We ran DFT (r2SCAN) on cesium hexafluorotantalate in F-43m and found that its shear elastic modulus is 0.0 GPa and its Young's modulus E is 1 GPa.

When KLi2BAs2 in I4/mmm is calculated with hybrid DFT (HSE06), the calculated lowest direct bandgap is 2.02 eV.

We ran HSE06 with spin-orbit coupling on Cs3Au3As2 in R-3m and found that its calculated band gap Eg is 1.8 eV.

When TaNi2Zn in Fm-3m is calculated with DFT (r2SCAN), the bulk elastic modulus is 209 GPa.

We ran r2SCAN+U on LiVF3 in Cmc2_1 and found that its ΔEf is -3.0 eV/atom.

When Np2Se4S in P4_2/nmc is calculated with DFT (r2SCAN) (remark: the magnetic order is undecided), the magnetic moment per atom is 1.0 Bohr magnetons per atom.

When LiMg2AlTe4 in Pc is calculated with hybrid DFT (HSE06), the ΔEf is -0.9 eV/atom.

We ran r2SCAN+rVV10 on RbCoMn3O8 in Cm and found that its mean atomic volume is 10 Å³ per atom.